Simulation summary

Task: estimate the r2SCAN+rVV10 shifted to the HSE06 gap result for PON3F2 in P-1.
Answer: photon energy hν at the 1 per micron onset of direct absorption 6.48 eV, theoretical absorption threshold measured from the band-gap energy 0.10 eV, photon energy hν at the 10 per micron onset of direct absorption 6.56 eV, α_direct at λ = 589 nm 0.00 per μm and ideal PCE at 0.5 μm absorber thickness (direct transitions only) 0.0 %

Q: What does r2SCAN shifted to the HSE06 gap give for ZnPuF6·3H2O in C2/c?
A: The photon energy hν at the 1 per micron onset of direct absorption is 4.02 eV, the theoretical absorption threshold measured from the band-gap energy is 0.05 eV, the photon energy hν at the 10 per micron onset of direct absorption is 5.22 eV, the α_direct at λ = 589 nm is 0.00 per μm and the ideal PCE at 0.5 μm absorber thickness (direct transitions only) is 0.0 %.

Task: estimate the r2SCAN+rVV10 shifted to the HSE06 gap result for TlPbSbCl6 in P-31c.
Answer: photon energy hν at the 1 per micron onset of direct absorption 3.35 eV, theoretical absorption threshold measured from the band-gap energy 0.10 eV, photon energy hν at the 10 per micron onset of direct absorption 3.87 eV, α_direct at λ = 589 nm 0.00 per μm and ideal PCE at 0.5 μm absorber thickness (direct transitions only) 2.0 %

Q: What does r2SCAN+rVV10 shifted to the HSE06 gap give for C10H4ClMnO4S in P-1?
A: The photon energy hν at the 1 per micron onset of direct absorption is 3.48 eV, the theoretical absorption threshold measured from the band-gap energy is 0.30 eV, the photon energy hν at the 10 per micron onset of direct absorption is 4.38 eV, the α_direct at λ = 589 nm is 0.00 per μm and the ideal PCE at 0.5 μm absorber thickness (direct transitions only) is 1.8 %.

Q: What does r2SCAN shifted to the HSE06 gap give for Cs2SeO3 in P-3m1?
A: The photon energy hν at the 1 per micron onset of direct absorption is 5.60 eV, the theoretical absorption threshold measured from the band-gap energy is 0.08 eV, the photon energy hν at the 10 per micron onset of direct absorption is 5.64 eV, the α_direct at λ = 589 nm is 0.00 per μm and the ideal PCE at 0.5 μm absorber thickness (direct transitions only) is 0.0 %.

Task: estimate the r2SCAN+U shifted to the HSE06 gap result for RbFeF4 in Pmmn.
Answer: photon energy hν at the 1 per micron onset of direct absorption 4.87 eV, theoretical absorption threshold measured from the band-gap energy 0.00 eV, photon energy hν at the 10 per micron onset of direct absorption 5.76 eV, α_direct at λ = 589 nm 0.00 per μm and ideal PCE at 0.5 μm absorber thickness (direct transitions only) 0.0 %

Task: estimate the r2SCAN+U shifted to the HSE06 gap result for CaMgNiF6 in P-31c.
Answer: photon energy hν at the 1 per micron onset of direct absorption 6.74 eV, theoretical absorption threshold measured from the band-gap energy 0.09 eV, photon energy hν at the 10 per micron onset of direct absorption 8.35 eV, α_direct at λ = 589 nm 0.00 per μm and ideal PCE at 0.5 μm absorber thickness (direct transitions only) 0.0 %

Q: What does r2SCAN+rVV10 shifted to the HSE06 gap give for C14H12N4O3 in P-1?
A: The photon energy hν at the 1 per micron onset of direct absorption is 4.10 eV, the theoretical absorption threshold measured from the band-gap energy is 0.03 eV, the photon energy hν at the 10 per micron onset of direct absorption is 4.23 eV, the α_direct at λ = 589 nm is 0.00 per μm and the ideal PCE at 0.5 μm absorber thickness (direct transitions only) is 0.0 %.

Task: estimate the r2SCAN shifted to the HSE06 gap result for HgAl2S4 in I-4.
Answer: photon energy hν at the 1 per micron onset of direct absorption 3.25 eV, theoretical absorption threshold measured from the band-gap energy 0.12 eV, photon energy hν at the 10 per micron onset of direct absorption 3.88 eV, α_direct at λ = 589 nm 0.00 per μm and ideal PCE at 0.5 μm absorber thickness (direct transitions only) 2.4 %

Q: What does r2SCAN shifted to the HSE06 gap give for Li3ScF6 in P-3c1?
A: The photon energy hν at the 1 per micron onset of direct absorption is 9.50 eV, the theoretical absorption threshold measured from the band-gap energy is 0.15 eV, the photon energy hν at the 10 per micron onset of direct absorption is 9.61 eV, the α_direct at λ = 589 nm is 0.00 per μm and the ideal PCE at 0.5 μm absorber thickness (direct transitions only) is 0.0 %.

Q: What does r2SCAN+rVV10 shifted to the HSE06 gap give for FrAgMgS2 in Cmme?
A: The photon energy hν at the 1 per micron onset of direct absorption is 3.40 eV, the theoretical absorption threshold measured from the band-gap energy is 0.15 eV, the photon energy hν at the 10 per micron onset of direct absorption is 4.20 eV, the α_direct at λ = 589 nm is 0.00 per μm and the ideal PCE at 0.5 μm absorber thickness (direct transitions only) is 1.8 %.

Task: estimate the r2SCAN+rVV10 shifted to the HSE06 gap result for C3H3N7O3 in P-1.
Answer: photon energy hν at the 1 per micron onset of direct absorption 4.30 eV, theoretical absorption threshold measured from the band-gap energy 0.05 eV, photon energy hν at the 10 per micron onset of direct absorption 5.23 eV, α_direct at λ = 589 nm 0.00 per μm and ideal PCE at 0.5 μm absorber thickness (direct transitions only) 0.0 %

Q: What does r2SCAN shifted to the HSE06 gap + SOC give for KPaO2S in P4mm?
A: The photon energy hν at the 1 per micron onset of direct absorption is 3.65 eV, the theoretical absorption threshold measured from the band-gap energy is 0.40 eV, the photon energy hν at the 10 per micron onset of direct absorption is 3.85 eV, the α_direct at λ = 589 nm is 0.00 per μm and the ideal PCE at 0.5 μm absorber thickness (direct transitions only) is 0.6 %.

Task: estimate the r2SCAN shifted to the HSE06 gap result for AgRhF4 in C2/c.
Answer: photon energy hν at the 1 per micron onset of direct absorption 3.45 eV, theoretical absorption threshold measured from the band-gap energy 0.21 eV, photon energy hν at the 10 per micron onset of direct absorption 3.79 eV, α_direct at λ = 589 nm 0.00 per μm and ideal PCE at 0.5 μm absorber thickness (direct transitions only) 1.4 %

Task: estimate the r2SCAN shifted to the HSE06 gap result for Li2ThS3 in C2/m.
Answer: photon energy hν at the 1 per micron onset of direct absorption 3.69 eV, theoretical absorption threshold measured from the band-gap energy 0.32 eV, photon energy hν at the 10 per micron onset of direct absorption 3.97 eV, α_direct at λ = 589 nm 0.00 per μm and ideal PCE at 0.5 μm absorber thickness (direct transitions only) 0.7 %

Q: What does r2SCAN+U shifted to the HSE06 gap give for CaMnO2Cl in C2/m?
A: The photon energy hν at the 1 per micron onset of direct absorption is 3.03 eV, the theoretical absorption threshold measured from the band-gap energy is 0.12 eV, the photon energy hν at the 10 per micron onset of direct absorption is 3.67 eV, the α_direct at λ = 589 nm is 0.00 per μm and the ideal PCE at 0.5 μm absorber thickness (direct transitions only) is 3.8 %.